First-principles data

Q: What does r2SCAN give for VRh (Cmmm)?
A: The electronic DOS in a window of about ±0.2 eV centered on the Fermi energy is 0.614 states/eV per atom, the mean Fermi speed is 3.041 10⁵ m/s, the G_VRH is 96.86 GPa, the E_VRH is 257.4 GPa, the Hill-averaged Poisson ratio is 0.329 and the longitudinal sound velocity v_l (polycrystalline) is 6.316 km s⁻¹.

Task: estimate the OFR2 result for Sr2TaNbO7 (Cm) (biaxially strained by -4.5% in the (001) plane, cell otherwise fixed).
Answer: calculated energy band gap 4.32 eV

Q: What does r2SCAN-L give for Ti3Mo2Pd (P4/mmm)?
A: The calculated energy band gap is 0.00 eV.

Task: estimate the r2SCAN result for orthorhombic perovskite KNbO3 ((001)-plane biaxial strain: -2.4%).
Answer: calculated lowest direct bandgap 3.490 eV

Task: estimate the mBEEF result for Hf3TiIr4 (Imm2).
Answer: electronic DOS in a window of about ±0.2 eV centered on the Fermi energy 0.594 states/eV per atom

Task: estimate the PBEsol result for CsIF2 (P63/mmc).
Answer: effective mass of electrons 0.89 m_0

Task: estimate the rVV10 result for NbOBr2I (C2/m).
Answer: harmonic mean of the directional hole effective masses 1.466 m_0

Task: estimate the LAK result for TiMoCu (P4/nmm) (-1.5% biaxial strain in the (100) plane).
Answer: electronic DOS in a window of about ±0.2 eV centered on the Fermi energy 0.462 states/eV per atom